We ran RPBE on Al4AsP3 in P-43m (remark: doubtful: it includes the strain energy of another functional's geometry) and found that its formation energy referenced to the F4̄3m phases of AlP and AlAs is 6.939 meV/atom.

When the (110) surface of L10 NiPt in P4/mmm (5.7 Å film) is calculated with DFT (LDA), the density of states N(E) averaged over approximately EF ± 0.2 eV is 1.904 states/eV per atom, the spin polarization near EF is -30.21 % and the largest local spin magnetic moment μ_spin is 0.709 μB.